InScYN$_{3}$ (No. 12), (100) surface, 14.7 Å film by r2SCAN (remark: doubtful: it includes the strain energy of another functional's geometry) → surface energy 2.42 J/m²